Simulation summary

Ga2GeS (102) surface in I-42d by r²SCAN+rVV10 => surface energy 0.8 J/m²
ordered Hf0.25Ti0.75O2 in P-1 by r²SCAN+rVV10 => bulk modulus 182 GPa
tristrontium aluminate in I4/mmm by r2SCAN (remark: or more) => hole mass in the heaviest direction 50 mₑ
KMgCl3 in Pnma by r²SCAN+rVV10 => volume 23 Å³ per atom